Simulation summary

amorphous InGaZnO4, In atom (bonded to 6 O at 2.10 to 2.43 Å) (the lower in coupling of 2 such), defect-free, quenched sample 6 by LAK on r2SCAN geometries (remark: such values missed their lab check, which had only other elements; a learned potential made the glass) -> QCC C_Q for In-115 -166 MHz
a-InGaO (In:Ga = 3:1), In atom (bonded to 6 O; 3.90 Å from the defect) at interstitial H (charge -1; as H on metal; nearest metals Ga at 1.5 Å, Ga at 3.0 Å, In at 3.0 Å, Ga at 3.1 Å and Ga at 3.2 Å) by LAK on r2SCAN geometries (remark: such values missed their lab check, which had only other elements; a learned potential made the glass; usually not the lowest form at this charge) -> QCC C_Q for In-115 121 MHz
am-In₂O₃, In atom (bonded to 5 O at 2.03 to 2.29 Å), quenched structure 2, no defects by LAK on r2SCAN geometries (remark: such values missed their lab check, which had only other elements; a learned potential made the glass) -> QCC C_Q for In-115 265 MHz
a-InZnO (In:Zn = 5:1), In atom (bonded to 4 O at 2.02 to 2.11 Å), quenched structure 1, no defects by HSE06 on r2SCAN geometries (remark: such values missed their lab check, which had only other elements; a learned potential made the glass; the sign means little, as η is near 1) -> QCC C_Q for In-115 -166 MHz
a-In–Ga–Zn–O with cation ratio In:Ga:Zn = 4:1:1, In atom (bonded to 5 O; 3.92 Å from the defect) at an O vacancy (charge +2; the missing O was bonded to 2 In and 1 Ga; nearest metals In at 2.1 Å, In at 2.2 Å, Ga at 2.2 Å, In at 3.2 Å and In at 3.9 Å) by LAK on r2SCAN geometries (remark: such values missed their lab check, which had only other elements; a learned potential made the glass) -> QCC C_Q for In-115 244 MHz
amorphous In-Ga-Zn oxide (In:Ga:Zn = 1:4:1), In atom (bonded to 5 O; 2.91 Å from the defect) at an O vacancy (charge +2; the missing O was bonded to 1 In and 2 Ga; nearest metals Ga at 2.1 Å, Ga at 2.3 Å, Ga at 2.5 Å, In at 2.9 Å and Ga at 2.9 Å) by HSE06 on r2SCAN geometries (remark: such values missed their lab check, which had only other elements; a learned potential made the glass) -> QCC C_Q for In-115 -157 MHz
a-In–Ga–Zn–O with cation ratio In:Ga:Zn = 3:1:2, In atom (neighbours O at 2.06, 2.12, 2.16 and 2.18 Å; H at 1.87 Å; nearest metal Zn at 3.08 Å; 1.87 Å from the defect) at an O vacancy holding one H (charge +1; as H on metal; the missing O was bonded to 3 In; nearest metals In at 2.1 Å, In at 2.2 Å, In at 2.6 Å, Zn at 3.3 Å and Zn at 3.5 Å) by LAK on r2SCAN geometries (remark: such values missed their lab check, which had only other elements; a learned potential made the glass) -> QCC C_Q for In-115 97 MHz, quadrupolar asymmetry parameter ηQ 0.79
a-InZnO (In:Zn = 1:3), In atom (bonded to 5 O; 3.04 Å from the defect) at interstitial H (charge +1; as a hydroxyl; nearest metals Zn at 2.3 Å, Zn at 2.4 Å, Zn at 2.5 Å, Zn at 2.6 Å and Zn at 2.7 Å) by HSE06 on r2SCAN geometries (remark: such values missed their lab check, which had only other elements; a learned potential made the glass) -> QCC C_Q for In-115 109 MHz
a-In–Ga–Zn–O with cation ratio In:Ga:Zn = 3:2:1, In atom (with a share of the trapped electrons; neighbours O at 2.15, 2.22, 2.26, 2.27 and 2.30 Å; nearest metal In at 2.81 Å; 2.7 Å from the defect) at interstitial H (charge -1; as a hydroxyl; nearest metals Zn at 2.3 Å, Ga at 2.5 Å, In at 2.7 Å, In at 2.7 Å and In at 2.7 Å) by LAK on r2SCAN geometries (remark: such values missed their lab check, which had only other elements; a learned potential made the glass; it may ionize in a larger cell; metals trap two of the electrons, and in HSE06 such forms are almost never as stable as charge +1; includes a lasting rearrangement of the glass) -> QCC C_Q for In-115 172 MHz, quadrupolar asymmetry parameter ηQ 0.58
a-InZnO (In:Zn = 1:1), In atom (bonded to 6 O at 2.07 to 2.39 Å), quenched structure 4, no defects by LAK on r2SCAN geometries (remark: such values missed their lab check, which had only other elements; a learned potential made the glass) -> QCC C_Q for In-115 -256 MHz
a-InZnO (In:Zn = 2:1), In atom (bonded to 6 O; 3.94 Å from the defect) at an O vacancy (charge +2; the missing O was bonded to 4 In; nearest metals In at 2.0 Å, In at 2.1 Å, In at 2.3 Å, In at 2.6 Å and In at 3.4 Å) by LAK on r2SCAN geometries (remark: such values missed their lab check, which had only other elements; a learned potential made the glass) -> QCC C_Q for In-115 78 MHz
a-In–Ga–Zn–O with cation ratio In:Ga:Zn = 2:1:2, In atom (bonded to 6 O; 3.33 Å from the defect) at interstitial H (charge -1; as a hydroxyl; nearest metals Ga at 2.3 Å, In at 2.4 Å, In at 2.6 Å, Zn at 2.7 Å and In at 2.9 Å) by LAK on r2SCAN geometries (remark: such values missed their lab check, which had only other elements; a learned potential made the glass; metals trap two of the electrons, and in HSE06 such forms are almost never as stable as charge +1; the sign means little, as η is near 1) -> QCC C_Q for In-115 -150 MHz